First-principles data

ordered Ge$_{0.125}$Si$_{0.875}$ (P-4m2), neutral Ge monovacancy (V$_\text{Ge}$), supercell of 64 atoms, under germanium-rich conditions | LDA (remark: doubtful: it includes the strain energy of another functional's geometry) | formation energy 3.87 eV
La$_2$Y$_2$Sc$_2$O$_9$ (Cm), Ti substituting for Y (Ti$_\text{Y}$) (5-fold site), substitution level 1/4 | r²SCAN | net spin magnetic moment per cell 1 μB | maximum spin magnetic moment on a single atom 0.078 μB
Ta$_3$TiC$_2$Sn$_2$ (P3m1), (11-20) facet, 6.4 Å thick film | HSEsol+SOC | near-Fermi-level density of states (DOS, window half-width ≈ 0.2 eV) 0.370 states/eV per atom
LiNbO3-type MgTiO$_3$ (R3c), Ir substituting for Ti (Ir$_\text{Ti}$), x_Ir = 12.5% | PBEsol0 (remark: doubtful) | calculated maximum bandgap in the neighbourhood of the Fermi energy 2.263 eV | calculated ε(lowest unoccupied) − ε(highest occupied) 2.263 eV [lab value: undoped MgTiO3 (geikielite, R-3): band gap 3.7 eV]
PdCu3 (I4/mmm) | PBEsol | calculated bandgap 0.00 eV [lab value: PdCu3 (Fm-3m): band gap 0 eV (a metal, no gap)]
Ag2H2F5 (Immm), (010) surface, 7.2 Å film | HSE06 (remark: doubtful) | E$_{vac}$ − E$_F$ 7.88 eV
BaPt$_2$As$_2$ (I4/mmm), P substituting for As (P$_\text{As}$), substitution level 1/10 | r²SCAN | a 4.700 Å | cell length c 9.836 Å | mean dopant–neighbour distance over the 4 closest atoms 2.420 Å | relative variation of the volume per atom -0.565 %
Ba4Sr2AlGaO2 (I4/mmm) | r²SCAN | theoretical density 4.611 g cm⁻³ | mean nearest-neighbor separation 2.861 Å | a 7.804 Å | cell length c 10.09 Å | mean nearest-neighbour (NN) distance of aluminum for a coordination number of 12 3.793 Å | mean nearest-neighbour (NN) distance of gallium for a coordination number of 12 3.793 Å
CaMgF$_4$ (P4/mmm) | rSCAN | CBM effective mass 0.54 m_e
Ti3Pt2PdZn2Al (Amm2) | AM05 | near-Fermi-level density of states (DOS, window half-width ≈ 0.4 eV) 0.669 states/eV per atom
Mg2Cd3Se2Te3 (Cm), (010) surface, 8.9 Å film | HSE06 | surface energy σ 0.30 J/m^2
Ti8GaC4 (C2/m), Ta substituting for Ti (site 2 of 2), 1 in 16 | HSE06 | near-Fermi-level density of states (DOS, window half-width ≈ 0.4 eV) 0.395 states/eV per atom